First-principles data

CoIBr in I2_12_12_1 by r²SCAN+rVV10 => largest atom-resolved magnetic moment 2.40 μ_B, saturation magnetisation μ_0M_s 0.00 T, energy advantage of parallel spin alignment over the best alternative arrangement -46 meV per magnetic atom